Ca8Cu2Ga in Cm by r²SCAN -> electrons per atom (filled shells, Cu 3d) 9.9, band centre from the Fermi level (filled shells, Cu 3d) -2.97 eV, electrons per atom (filled shells, Ga 4s) 1.7, band centre from the Fermi level (filled shells, Ga 4s) -5.63 eV, electrons per atom (filled shells, Ga 4p) 3.7, band centre from the Fermi level (filled shells, Ga 4p) -1.13 eV
CsAgCl4 in C2/c by r2SCAN+rVV10 -> electrons per atom (filled shells, Cs 5p) 6.0, band centre from the valence band top (filled shells, Cs 5p) -5.76 eV, electrons per atom (filled shells, Ag 4d) 9.2, band centre from the valence band top (filled shells, Ag 4d) -3.79 eV, electrons per atom (filled shells, Cl 3p) 5.5, band centre from the valence band top (filled shells, Cl 3p) -1.22 eV
tetragonal FrK2CoO2 in #139 by r²SCAN -> electrons per atom (filled shells, K 3p) 5.9, band centre from the valence band top (filled shells, K 3p) -14.85 eV, electrons per atom (filled shells, Co 3d) 7.5, band centre from the valence band top (filled shells, Co 3d) -1.81 eV, electrons per atom (filled shells, O 2p) 5.2, band centre from the valence band top (filled shells, O 2p) -3.55 eV
tetragonal Mg3In4Al in #139 by r²SCAN -> electrons per atom (filled shells, In 5s) 1.4, band centre from the Fermi level (filled shells, In 5s) -5.32 eV, electrons per atom (filled shells, In 5p) 2.5, band centre from the Fermi level (filled shells, In 5p) -3.30 eV, electrons per atom (filled shells, Al 3p) 2.1, band centre from the Fermi level (filled shells, Al 3p) -3.76 eV
ScHfFeCo in P4mm by r²SCAN -> electrons per atom (filled shells, Co 3d) 7.9, band centre from the Fermi level (filled shells, Co 3d) -2.02 eV
trigonal Ni2InSe3 in #164 by r²SCAN -> electrons per atom (filled shells, Ni 3d) 8.7, band centre from the Fermi level (filled shells, Ni 3d) -2.49 eV, electrons per atom (filled shells, In 5s) 1.5, band centre from the Fermi level (filled shells, In 5s) -4.96 eV, electrons per atom (filled shells, In 5p) 1.5, electrons per atom (filled shells, Se 4p) 4.5
cubic Fr2KAmF6 in #225 by r²SCAN -> electrons per atom (filled shells, F 2p) 5.6, band centre from the valence band top (filled shells, F 2p) -4.72 eV
YSc2Zr in C2/m by r²SCAN -> electrons per atom (filled shells, Y 4d) 2.2, band centre from the Fermi level (filled shells, Y 4d) -1.04 eV, electrons per atom (filled shells, Sc 3d) 1.7, band centre from the Fermi level (filled shells, Sc 3d) -0.94 eV, electrons per atom (filled shells, Zr 4d) 3.3, band centre from the Fermi level (filled shells, Zr 4d) -1.17 eV
monoclinic lanthanum pentaphosphide in #11 by r²SCAN -> electrons per atom (filled shells, La 5d) 1.9, band centre from the valence band top (filled shells, La 5d) -3.27 eV, electrons per atom (filled shells, La 4f) 0.2, band centre from the valence band top (filled shells, La 4f) -1.98 eV, electrons per atom (filled shells, P 3p) 3.5, band centre from the valence band top (filled shells, P 3p) -4.08 eV
monoclinic Sc3CoBi in #11 by r²SCAN -> electrons per atom (filled shells, Bi 6p) 4.1, band centre from the Fermi level (filled shells, Bi 6p) -3.00 eV
orthorhombic SrCaGa3 in #63 by r²SCAN -> electrons per atom (filled shells, Ga 4s) 1.2, band centre from the Fermi level (filled shells, Ga 4s) -6.25 eV, electrons per atom (filled shells, Ga 4p) 2.7, band centre from the Fermi level (filled shells, Ga 4p) -1.92 eV
hexagonal SrCaSn in #194 by r²SCAN -> electrons per atom (filled shells, Sn 5s) 1.7, band centre from the Fermi level (filled shells, Sn 5s) -7.06 eV, electrons per atom (filled shells, Sn 5p) 4.5, band centre from the Fermi level (filled shells, Sn 5p) -1.62 eV
orthorhombic Tl5Nb2S4Cl9 in #71 by r2SCAN+rVV10 -> electrons per atom (filled shells, Tl 6s) 1.9, band centre from the valence band top (filled shells, Tl 6s) -4.12 eV, electrons per atom (filled shells, Tl 6p) 0.8, electrons per atom (filled shells, Nb 4d) 3.9, electrons per atom (filled shells, S 3p) 4.1, band centre from the valence band top (filled shells, S 3p) -4.37 eV
Sc2Ru2In in Immm by r²SCAN -> electrons per atom (filled shells, Sc 3d) 1.7, band centre from the Fermi level (filled shells, Sc 3d) -1.89 eV, electrons per atom (filled shells, Ru 4d) 7.5, band centre from the Fermi level (filled shells, Ru 4d) -2.15 eV, electrons per atom (filled shells, In 5s) 1.2, band centre from the Fermi level (filled shells, In 5s) -6.34 eV
Tl2Cu3CrF12 in C2/m by r2SCAN+U -> electrons per atom (filled shells, Cr 3d) 3.7, band centre from the valence band top (filled shells, Cr 3d) -3.37 eV, electrons per atom (filled shells, F 2p) 5.6, band centre from the valence band top (filled shells, F 2p) -3.20 eV
tetragonal Zr4NbAl3 in #140 by r²SCAN -> electrons per atom (filled shells, Zr 4d) 3.1, band centre from the Fermi level (filled shells, Zr 4d) -1.44 eV, electrons per atom (filled shells, Nb 4d) 4.3, band centre from the Fermi level (filled shells, Nb 4d) -1.70 eV, electrons per atom (filled shells, Al 3p) 2.3, band centre from the Fermi level (filled shells, Al 3p) -2.02 eV
monoclinic Ti2Mn4Al3C3 in #15 by r²SCAN -> electrons per atom (filled shells, Ti 3d) 2.9, band centre from the Fermi level (filled shells, Ti 3d) -2.46 eV, electrons per atom (filled shells, Mn 3d) 5.7, band centre from the Fermi level (filled shells, Mn 3d) -2.75 eV, electrons per atom (filled shells, Al 3p) 2.4, band centre from the Fermi level (filled shells, Al 3p) -3.60 eV
triclinic C26H24Cl6N2O2Pt in #2 by r2SCAN+rVV10 -> electrons per atom (filled shells, C 2p) 2.8, band centre from the valence band top (filled shells, C 2p) -4.95 eV, electrons per atom (filled shells, O 2p) 5.0, band centre from the valence band top (filled shells, O 2p) -4.34 eV, electrons per atom (filled shells, Cl 3p) 5.4, band centre from the valence band top (filled shells, Cl 3p) -1.85 eV
monoclinic NbSbO4 in #8 by r²SCAN -> electrons per atom (filled shells, Nb 4d) 2.5, band centre from the valence band top (filled shells, Nb 4d) -4.18 eV, electrons per atom (filled shells, Sb 5s) 1.6, band centre from the valence band top (filled shells, Sb 5s) -5.83 eV, electrons per atom (filled shells, Sb 5p) 1.4, band centre from the valence band top (filled shells, Sb 5p) -3.50 eV
tetragonal Sr2MgPd4Ga3 in #115 by r²SCAN -> electrons per atom (filled shells, Pd 4d) 9.4, band centre from the Fermi level (filled shells, Pd 4d) -3.33 eV, electrons per atom (filled shells, Ga 4s) 1.4, band centre from the Fermi level (filled shells, Ga 4s) -6.48 eV, electrons per atom (filled shells, Ga 4p) 2.4, band centre from the Fermi level (filled shells, Ga 4p) -2.62 eV
monoclinic ordered Cs0.4Rb0.6Cl in #12 by r2SCAN+rVV10 -> electrons per atom (filled shells, Cs 5p) 6.0, band centre from the valence band top (filled shells, Cs 5p) -5.93 eV, electrons per atom (filled shells, Rb 4p) 6.0, band centre from the valence band top (filled shells, Rb 4p) -8.52 eV, electrons per atom (filled shells, Cl 3p) 5.8, band centre from the valence band top (filled shells, Cl 3p) -0.44 eV
triclinic C28H28N2O4 in #2 by r2SCAN+rVV10 -> electrons per atom (filled shells, C 2p) 2.8, band centre from the valence band top (filled shells, C 2p) -5.29 eV, electrons per atom (filled shells, H 1s) 0.7, band centre from the valence band top (filled shells, H 1s) -5.97 eV, electrons per atom (filled shells, O 2p) 4.4, band centre from the valence band top (filled shells, O 2p) -5.11 eV
Nb2Au2Al in Cmmm by r²SCAN -> electrons per atom (filled shells, Nb 4d) 4.3, band centre from the Fermi level (filled shells, Nb 4d) -2.07 eV, electrons per atom (filled shells, Au 5d) 9.5, band centre from the Fermi level (filled shells, Au 5d) -5.37 eV, electrons per atom (filled shells, Al 3p) 2.3, band centre from the Fermi level (filled shells, Al 3p) -3.42 eV
monoclinic Cu2CdB2O6 in #14 by r2SCAN+U -> electrons per atom (filled shells, O 2p) 5.1, band centre from the valence band top (filled shells, O 2p) -3.63 eV
tetragonal Zr5SiSb2 in #140 by r²SCAN -> electrons per atom (filled shells, Sb 5p) 3.6, band centre from the Fermi level (filled shells, Sb 5p) -3.70 eV
rhombohedral CdTcF6 in #148 by r²SCAN -> electrons per atom (filled shells, Cd 4d) 9.9, band centre from the valence band top (filled shells, Cd 4d) -6.68 eV, electrons per atom (filled shells, Tc 4d) 4.5, band centre from the valence band top (filled shells, Tc 4d) -3.21 eV, electrons per atom (filled shells, F 2p) 5.6, band centre from the valence band top (filled shells, F 2p) -4.13 eV
Cu2InGa3 in P-4m2 by r²SCAN -> electrons per atom (filled shells, Cu 3d) 9.7, band centre from the Fermi level (filled shells, Cu 3d) -3.85 eV, electrons per atom (filled shells, In 5s) 1.1, band centre from the Fermi level (filled shells, In 5s) -5.97 eV, electrons per atom (filled shells, In 5p) 2.1, band centre from the Fermi level (filled shells, In 5p) -3.94 eV
alfredopetrovite (Al2(SeO3)3·6H2O) by r2SCAN+rVV10 -> electrons per atom (filled shells, Al 3p) 0.7, band centre from the valence band top (filled shells, Al 3p) -4.82 eV, electrons per atom (filled shells, H 1s) 0.4, band centre from the valence band top (filled shells, H 1s) -7.06 eV, electrons per atom (filled shells, Se 4p) 2.1, band centre from the valence band top (filled shells, Se 4p) -4.41 eV
monoclinic SrMo2O4(AsO4)2 in #14 by r²SCAN -> electrons per atom (filled shells, O 2p) 4.8, band centre from the valence band top (filled shells, O 2p) -2.22 eV
tetragonal LaTi2Pt2 in #139 by r²SCAN -> electrons per atom (filled shells, La 5d) 2.3, band centre from the Fermi level (filled shells, La 5d) -2.13 eV, electrons per atom (filled shells, La 4f) 0.1, band centre from the Fermi level (filled shells, La 4f) -1.97 eV, electrons per atom (filled shells, Ti 3d) 2.8, band centre from the Fermi level (filled shells, Ti 3d) -2.20 eV
Cu2MnO5 in C2/m by r2SCAN+U -> electrons per atom (filled shells, Cu 3d) 9.2, band centre from the valence band top (filled shells, Cu 3d) -3.59 eV, electrons per atom (filled shells, Mn 3d) 4.8, band centre from the valence band top (filled shells, Mn 3d) -4.97 eV, electrons per atom (filled shells, O 2p) 4.9, band centre from the valence band top (filled shells, O 2p) -3.60 eV
tetragonal CoMnTeO6 in #102 by r2SCAN+U -> electrons per atom (filled shells, Co 3d) 7.1, band centre from the valence band top (filled shells, Co 3d) -2.46 eV, electrons per atom (filled shells, Mn 3d) 4.8, band centre from the valence band top (filled shells, Mn 3d) -4.62 eV, electrons per atom (filled shells, Te 5s) 0.7, band centre from the valence band top (filled shells, Te 5s) -10.62 eV